Calculated properties

Q: What does r2SCAN meta-GGA give for Al1 Nb1 O6 Sr2 in I4/m, tetragonal (+2.4% [110] uniaxial strain, lateral dimensions fixed) (remark: doubtful)?
A: The mean electronic relative permittivity is 4.235 and the long-wavelength refractive index (mean over directions) is 2.058.

Q: What does r2SCAN meta-GGA give for MgZn7S2O6 in P3m1?
A: The mean electronic relative permittivity is 4.455 and the long-wavelength refractive index (mean over directions) is 2.111.

Q: What does DFT (PBEsol) give for Y2TeSeF2 in C2/m (-0.5% biaxial strain in the (010) plane) (remark: doubtful)?
A: The mean electronic relative permittivity is 6.999 and the long-wavelength refractive index (mean over directions) is 2.646.

Q: What does r2SCAN meta-GGA give for O2 S1 Se1 Sn1 Sr2 in Cm, monoclinic?
A: The mean electronic relative permittivity is 4.962 and the long-wavelength refractive index (mean over directions) is 2.228.

Q: What does DFT (PBEsol) give for K3 Na1 O10 S4 in Pm, monoclinic?
A: The mean electronic relative permittivity is 2.553 and the long-wavelength refractive index (mean over directions) is 1.598.

Q: What does DFT (PBEsol) give for Cd2Mg3ZnS6 in P1?
A: The mean electronic relative permittivity is 5.060 and the long-wavelength refractive index (mean over directions) is 2.249.

Q: What does DFT (PBEsol) give for InAl2P2N in Imm2 (remark: doubtful)?
A: The mean electronic relative permittivity is 8.963 and the long-wavelength refractive index (mean over directions) is 2.994.

Task: estimate the EV93 result for HgZn3Se4 in P-43m (on the lattice of HgZn3S4).
Answer: mean electronic relative permittivity 7.072, long-wavelength refractive index (mean over directions) 2.659 and birefringence (extraordinary less ordinary index) 0.000

Q: What does r2SCAN meta-GGA give for Al3 Ga1 N4 in Pmn2_1, orthorhombic?
A: The mean electronic relative permittivity is 4.473 and the long-wavelength refractive index (mean over directions) is 2.115.

Q: What does DFT (PBEsol) give for As1 Be1 Cs2 P1 Rb2 in R3m, rhombohedral (+0.75% biaxial strain parallel to (0001)) (remark: doubtful)?
A: The mean electronic relative permittivity is 4.940 and the long-wavelength refractive index (mean over directions) is 2.223.

Q: What does DFT (PBEsol) give for Br1 Cl3 Cs2 Sn1 in I4mm, tetragonal (remark: doubtful: two programs disagree under PBEsol)?
A: The mean electronic relative permittivity is 4.083 and the long-wavelength refractive index (mean over directions) is 2.021.

Q: What does r2SCAN meta-GGA give for Au1 Br3 Rb4 in Cmmm, orthorhombic?
A: The mean electronic relative permittivity is 2.670 and the long-wavelength refractive index (mean over directions) is 1.634.

Task: estimate the DFT (PBEsol) result for S2 Sn1 Te2 W1 in C2, monoclinic (remark: doubtful).
Answer: mean electronic relative permittivity 9.297 and long-wavelength refractive index (mean over directions) 3.049

Task: estimate the DFT-LDA result for tetragonal SrZrO3 in I4/mcm.
Answer: mean electronic relative permittivity 4.674, long-wavelength refractive index (mean over directions) 2.162 and birefringence (extraordinary less ordinary index) 0.032

Task: estimate the DFT (PBEsol) result for Cd1 Mg1 O2 in R3m, rhombohedral (remark: doubtful).
Answer: mean electronic relative permittivity 4.916, mean lattice thermal conductivity at 300 K 22.17 W/(m K), lattice thermal conductivity across the c axis at 300 K 26.34 W/(m K), mean lattice thermal conductivity at 300 K with a single isotope of each element 23.56 W/(m K) and long-wavelength refractive index (mean over directions) 2.217

Q: What does r2SCAN+D3(BJ) give for CdZn5S5Se in P3m1?
A: The mean electronic relative permittivity is 5.611 and the long-wavelength refractive index (mean over directions) is 2.369.

Q: What does r2SCAN+D3(BJ)-ATM give for Mg3Sc2O6 in R3m?
A: The mean electronic relative permittivity is 3.408, the long-wavelength refractive index (mean over directions) is 1.846 and the birefringence (extraordinary less ordinary index) is -0.062.

Q: What does r2SCAN meta-GGA give for Ba1 Ca2 O4 Zn1 in Cmmm, orthorhombic?
A: The mean electronic relative permittivity is 4.102 and the long-wavelength refractive index (mean over directions) is 2.025.

Q: What does r2SCAN+D3(BJ)-ATM give for B1 Ga3 P4 in R3m, rhombohedral (uniaxial [0001] strain of -2%) (remark: doubtful)?
A: The mean electronic relative permittivity is 9.561 and the long-wavelength refractive index (mean over directions) is 3.092.

Task: estimate the r2SCAN meta-GGA result for NaCd2GaSeS3 in Cm.
Answer: mean electronic relative permittivity 5.043 and long-wavelength refractive index (mean over directions) 2.246

Task: estimate the DFT (PBEsol) result for Al2 O5 S1 Si2 in Cm, monoclinic.
Answer: mean electronic relative permittivity 3.941 and long-wavelength refractive index (mean over directions) 1.985

Q: What does DFT (PBEsol) give for Ga1 Ge1 K1 S4 in I-4, tetragonal?
A: The mean electronic relative permittivity is 4.982, the long-wavelength refractive index (mean over directions) is 2.232 and the birefringence (extraordinary less ordinary index) is -0.061.

Task: estimate the AM05 result for Cs2SeCl4Br2 in I4/mmm (+3% biaxial strain in the (001) plane).
Answer: mean electronic relative permittivity 3.527, long-wavelength refractive index (mean over directions) 1.878 and birefringence (extraordinary less ordinary index) 0.101

Task: estimate the HLE16 result for Al2CN2O2 in P63/mmc.
Answer: mean electronic relative permittivity 2.988, long-wavelength refractive index (mean over directions) 1.728 and birefringence (extraordinary less ordinary index) 0.176

Q: What does DFT (PBEsol) give for YLuPdZnO6 in R3?
A: The mean electronic relative permittivity is 6.946 and the long-wavelength refractive index (mean over directions) is 2.635.

Task: estimate the DFT (PBEsol) result for Ag1 Al1 Te2 in P-4m2, tetragonal (remark: doubtful).
Answer: mean electronic relative permittivity 9.350, mean lattice thermal conductivity at 300 K 3.198 W/(m K), lattice thermal conductivity across the c axis at 300 K 3.475 W/(m K), lattice thermal conductivity along the c axis at 300 K 2.644 W/(m K), mean lattice thermal conductivity at 300 K with a single isotope of each element 3.227 W/(m K) and long-wavelength refractive index (mean over directions) 3.058

Q: What does r2SCAN+D4 give for Ba1 O4 Sr1 Zn2 in Pmn2_1, orthorhombic?
A: The mean electronic relative permittivity is 4.009 and the long-wavelength refractive index (mean over directions) is 2.002.

Q: What does DFT-LDA give for CuGaC4PN3 in R3m?
A: The mean electronic relative permittivity is 3.082, the long-wavelength refractive index (mean over directions) is 1.756 and the birefringence (extraordinary less ordinary index) is 0.236.

Q: What does r2SCAN meta-GGA give for YGa4AlAs6 in P3m1 (remark: doubtful)?
A: The mean electronic relative permittivity is 10.46 and the long-wavelength refractive index (mean over directions) is 3.234.

Task: estimate the DFT (PBEsol) result for Cd1 Mg3 Se6 Zn2 in P3m1, trigonal (remark: doubtful).
Answer: mean electronic relative permittivity 6.002, mean lattice thermal conductivity at 300 K 5.870 W/(m K), lattice thermal conductivity across the c axis at 300 K 7.170 W/(m K), lattice thermal conductivity along the c axis at 300 K 3.268 W/(m K), mean lattice thermal conductivity at 300 K with a single isotope of each element 6.107 W/(m K) and long-wavelength refractive index (mean over directions) 2.450

Q: What does DFT (PBEsol) give for Ba1 F6 Fr2 Pb1 in R3, rhombohedral?
A: The mean electronic relative permittivity is 2.678, the long-wavelength refractive index (mean over directions) is 1.637 and the birefringence (extraordinary less ordinary index) is -0.006.

Q: What does r2SCAN+D3(BJ) give for Sr3Sc4O9 in R3?
A: The mean electronic relative permittivity is 4.009, the long-wavelength refractive index (mean over directions) is 2.002 and the birefringence (extraordinary less ordinary index) is 0.045.